First-principles data

amorphous Si59Al29Sr12 oxide | DFT-r2SCAN (remark: a learned potential made the glass) | form. energy: -3.043 eV atom⁻¹
Ge43S25Se24Si8 glass | r2SCAN+rVV10 (remark: a learned potential made the glass) | gravimetric density: 4.008 g/cm^3 | elastic modulus: 33.8 GPa | mean coordination number ⟨r⟩: 3.00 | average bond distance: 2.394 Å | energy of formation from the elements: -0.201 eV atom⁻¹